First-principles data

PBEsol+D3 run on rock-salt gallium nitride (Fm3̄m, cubic), (001)-oriented surface, 10.6 Å slab (remark: doubtful: it includes the strain energy of another functional's geometry) finished: surface energy per unit area = 1.37 J/m²
rev-vdW-DF2 run on S1 Se3 W2 (Cm, monoclinic), ultrathin sheet, 1 monolayer finished: directionally averaged hole effective mass (harmonic mean) = 0.449 m_0
MACE-MPA-0 (machine-learned potential) run on Bi1 Nb1 O8 Si2 (I4̄m2, tetragonal), (100)-oriented surface, 10.3 Å slab finished: surface energy per unit area = 0.40 J/m²
DFT-LDA run on Al2B12CN13 (P1), far pair (remark: doubtful: it includes the strain energy of another functional's geometry) finished: pairwise interaction energy ΔE_int (positive = repulsive) = -0.541 eV
DFT (PBE) run on Mg4 O5 Zn1 (R3̄m, rhombohedral), Au replacing Mg (AuMg) (site 2 of 2), site fraction 1/16 (remark: doubtful) finished: theoretical energy separation between the highest filled and lowest empty states = 0.108 eV
DFT (PBEsol) run on Ge2 Si2 V1 W1 (P4/mmm, tetragonal), (110)-oriented surface, 6.8 Å slab finished: WF = 4.34 eV
MACE-MPA-0 (machine-learned potential) run on SnGe2SeTe2 (Cm) (remark: without LO-TO splitting) finished: maximum zone-center phonon frequency (no LO-TO splitting) = 171 cm-1
DFT (PBEsol) run on Zr12MnNiTe4 (P-62m) finished: near-Fermi-level density of states (DOS, window half-width ≈ 0.4 eV) = 0.803 states/eV per atom